Simulation summary

| formula | space group | case | method | result |
|---|---|---|---|---|
| orthorhombic Zr3As2 | Pnma | - | r2SCAN meta-GGA | elastic constant (C11) 228 GPa; elastic constant (C12) 101 GPa; elastic constant (C13) 75.3 GPa; elastic constant (C22) 181 GPa; elastic constant (C23) 111 GPa; elastic constant (C33) 213 GPa |
| tetragonal Sr2LaInO | P4/mmm | - | r²SCAN+rVV10 | quadrupole coupling size (La) 35.0 MHz; highest NQR line (La) 7.51 MHz; field gradient Vzz (In) -0.52 ×10²¹ V/m²; field gradient's asymmetry (In) 0.00; quadrupole coupling size (In) 9.70 MHz; highest NQR line (In) 1.62 MHz |
| tetragonal LaSb | P4/mmm | - | r²SCAN+rVV10 | absorption of a small sphere in water (400 to 700 nm) 11 μm²/μm³; absorption of a small sphere in water (700 to 1350 nm) 3.4 μm²/μm³ |
| tetragonal AgPd2F6 | P4_2/mnm | - | r²SCAN shifted to the HSE06 gap | theoretical onset above band gap 0.26 eV; onset of direct absorption at 10 per μm 1.31 eV; direct absorption at 589 nm 18 per μm; efficiency of an ideal solar cell 0.5 μm thick by direct absorption 24.3 % |
| hexagonal HfNi3 | P6_3/mmc | - | r2SCAN meta-GGA | mean Bader charge (Hf) 1.64 e; mean Bader charge (Ni) -0.55 e |
| tetragonal MoPt9In2 | P4/mmm | - | r2SCAN meta-GGA | formation energy -0.40 eV/atom |
| tetragonal YRuPdGe2 | I-4m2 | 99Ru Mössbauer spectrum | r2SCAN meta-GGA | isomer shift against Ru metal (Ru) -0.52 mm/s; quadrupole coupling (Ru) -0.30 mm/s; field gradient Vzz (Ru) -3.85 ×10²¹ V/m²; field gradient's asymmetry (Ru) 0.00 |
| GdRu2SiC | Cmcm | - | r2SCAN meta-GGA | quadrupole coupling size (Ru) 90.3 MHz; highest NQR line (Ru) 26.0 MHz; field gradient Vzz (Si) 1.69 ×10²¹ V/m²; field gradient's asymmetry (Si) 0.26; field gradient Vzz (C) -2.84 ×10²¹ V/m²; field gradient's asymmetry (C) 0.27 |
| MgIr4Zn8 | I4/mmm | - | r2SCAN meta-GGA | formation energy -0.27 eV/atom |
| HoIrF7 | P21 | - | r2SCAN meta-GGA | formation energy -2.93 eV/atom |
| tetragonal Sr2ZrTcO6 | P4/mmm | - | HSE06 hybrid DFT | theoretical band gap 2.81 eV |
| SrHfCu10 | Pmmm | - | r2SCAN meta-GGA | volume 14.5 Å³/atom |
| triclinic C32H30N4O4 | P-1 | - | r²SCAN + spin-orbit coupling | valence spin splitting 0.00 meV; valence spin splitting coefficient α 0.00 eV Å; conduction spin splitting 0.00 meV; conduction spin splitting coefficient α 0.00 eV Å |
| cubic Mn2CrGa | Fm-3m | - | r2SCAN meta-GGA | formation energy -0.15 eV/atom |
| orthorhombic Y2RhCuGa4 | Amm2 | - | r2SCAN meta-GGA | mean Bader basin volume (Y) 15.4 Å³; mean Bader basin volume (Rh) 21.6 Å³; mean Bader basin volume (Cu) 16.7 Å³; mean Bader basin volume (Ga) 18.4 Å³ |
| orthorhombic Y4CoNi3 | Pmm2 | - | r2SCAN meta-GGA | resistivity times mean free path along worst axis 54.5 ×10⁻¹⁶ Ω m² |
| TaV4Mo | F-43m | - | r2SCAN meta-GGA | nearest neighbours (V–V) 2.49 Å; nearest neighbours (Ta–V) 2.92 Å; nearest neighbours (V–Mo) 2.92 Å |
| Mg3SnSe4 | I-42m | - | r²SCAN + spin-orbit coupling | valence spin splitting 5 meV; conduction spin splitting 31 meV; conduction spin splitting coefficient α 0.39 eV Å |
| orthorhombic Ni6In2AlSn3 | Pmm2 | - | r2SCAN meta-GGA | wavelength (dip in reflectance) 420 nm; reflectance (dip in reflectance) 36 % |
| tetragonal BaZnSn3 | I4mm | - | r2SCAN meta-GGA | volume 28.7 Å³/atom |
| triclinic C14H20Cl2N4O4 | P-1 | - | r²SCAN + spin-orbit coupling | r2SCAN gap with the coupling 2.89 eV |
| rhombohedral Li12PuN6 | R-3 | - | r2SCAN meta-GGA | formation energy -0.64 eV/atom |
| rhombohedral Ba2CuO2Cl | R-3m | - | r2SCAN meta-GGA | mean Bader basin volume (Ba) 27.4 Å³; mean Bader basin volume (Cu) 25.5 Å³; mean Bader basin volume (O) 17.7 Å³; mean Bader basin volume (Cl) 34.6 Å³ |
| orthorhombic TbCoO3 | Pnma | - | r²SCAN+U | mean Bader basin volume (Tb) 12.8 Å³; mean Bader basin volume (Co) 7.1 Å³; mean Bader basin volume (O) 10.5 Å³ |
| SrTe3 | P-421m | - | r²SCAN+rVV10 shifted to the HSE06 gap | theoretical onset above band gap 0.31 eV; onset of direct absorption at 10 per μm 1.96 eV; direct absorption at 589 nm 20 per μm; efficiency of an ideal solar cell 0.5 μm thick by direct absorption 23.5 % |
| trigonal YMgNpO6 | P-31c | - | r²SCAN shifted to the HSE06 gap + spin-orbit coupling | theoretical onset above band gap 0.04 eV; onset of direct absorption at 10 per μm 4.05 eV; direct absorption at 589 nm 0.00 per μm; efficiency of an ideal solar cell 0.5 μm thick by direct absorption 8.1 % |
| VMnRu4Si2 | R-3m | - | r2SCAN meta-GGA | absorption of a small sphere in water (400 to 700 nm) 6.5 μm²/μm³; absorption of a small sphere in water (700 to 1350 nm) 1.9 μm²/μm³ |
| Rb2TlCeCl6 | P21/c | - | HSE06 hybrid DFT | sizes of the largest moments within atomic spheres (Ce) 0.98 μB |
| Na2CrVSe4 | P2/m | - | r2SCAN meta-GGA | mean spins with what they induce (Cr) 3 μB; mean spins with what they induce (V) 2 μB |
| monoclinic C6H6CuIN2O | P2_1/c | - | r²SCAN+rVV10 | nearest neighbours (O–H) 1.00 Å; nearest neighbours (C–H) 1.08 Å; nearest neighbours (C–N) 1.28 Å; nearest neighbours (C–C) 1.38 Å; nearest neighbours (Cu–N) 2.02 Å; nearest neighbours (Cu–I) 2.59 Å |
| orthorhombic CaAgGe | Imm2 | - | r2SCAN meta-GGA | reflectance (450 nm) 58 %; reflectance (550 nm) 53 %; reflectance (633 nm) 47 %; reflectance (650 nm) 46 % |
| rhombohedral NiCO3 | R-3c | - | r²SCAN+U | field gradient Vzz (O) 12.0 ×10²¹ V/m²; field gradient's asymmetry (O) 0.98; quadrupole coupling size (O) 7.45 MHz; highest NQR line (O) 1.98 MHz |